First-principles data

tetragonal NiPt6Ge (P4/mmm, No. 123); SevenNet-0 (machine-learned potential); highest phonon frequency at q = 0 for the cell used in the calculation: 175.2 cm⁻¹
tetragonal VZn2Al (P4/mmm, No. 123); PET-MAD-S 1.6 (machine-learned potential); softest optical mode frequency at q = 0 (negative if unstable): 166.6 cm⁻¹
monoclinic ordered Ge0.75Si0.25O2 (P2/m, No. 10), +2% equibiaxial strain in (100); HSE06@PBE; calculated direct band gap: 3.872 eV
orthorhombic ordered Hf0.25Zr0.75Se2 (Amm2, No. 38); r2SCAN meta-GGA; V/N: 24.0 Å^3/atom